{"compound": "Zr-Mo-Cu compound Zr2MoCu", "system": "thin film exposing the (110) face, ≈7 Å thick, Cu → Ni substitution at the outermost Cu sites", "method": "DFT (LDA)", "WF [eV]": 3.9}
{"compound": "Ti-Pd-Al compound TiPd4Al3", "space_group": "#166", "system": "(11-20) surface plane, film 4.3 angstroms in thickness", "method": "r²SCAN+SOC", "WF [eV]": 4.7}
{"compound": "Sr2AgGa", "space_group": "Amm2", "system": "(010) surface, 4.5 Å film", "method": "r²SCAN+SOC", "WF [eV]": 2.2}
{"compound": "La-Ag-Al compound LaAg2Al2", "space_group": "#129", "system": "(100) surface plane, film 6.6 angstroms in thickness", "method": "GAM", "WF [eV]": 3.4}
{"compound": "Rh-Ni compound Rh2Ni3", "space_group": "#71", "system": "(001) surface plane, film 19.2 angstroms in thickness", "method": "hybrid DFT (HSE06)", "WF [eV]": 4.3}
{"compound": "Sc3RhCo2Ge3", "space_group": "Amm2", "system": "(010) surface, 16.6 Å film", "method": "DFT (PBEsol)", "WF [eV]": 3.8}
{"compound": "scandium nickel gallium germanide Sc4Ni2GaGe4", "space_group": "#12", "system": "(110) surface plane, film 3.8 angstroms in thickness", "method": "hybrid DFT (HSE06)", "WF [eV]": 3.7}
{"compound": "gold silver germanide Au6Ag5Ge", "space_group": "#71", "system": "(001) surface plane, film 6.1 angstroms in thickness", "method": "hybrid DFT (HSE06)", "WF [eV]": 4.6}